| crystal | symmetry | case | method | remark | result |
|---|---|---|---|---|---|
| PbCl$_2$ | - | 2D slab | WC | - | electron affinity χ 4.28 eV |
| Pt$_5$Er | No. 191 | -1.6% uniaxial strain parallel to [11$\bar{2}$0] | DFT (PBEsol) | - | density of states N(E) averaged over approximately E$_F$ ± 0.2 eV 1.402 states/eV per atom; spin polarization near E$_F$ -52.84 %; largest atomic spin magnetic moment 2.539 Bohr magnetons; total energy per atom referenced to zero strain 3.448 meV atom⁻¹; σ (uniaxial, tension positive) -4.013 GPa |
| fluorite-type CoSi2 | Fm-3m | -1% biaxial strain in the (001) plane | GFN1-xTB (tight binding) | without LO-TO splitting | highest-frequency Γ mode without LO–TO splitting 346 cm⁻¹ |
| Hg$_3$S$_2$Se | No. 8 | - | Stillinger-Weber (force field) | - | bulk modulus B$_0$ 62 GPa |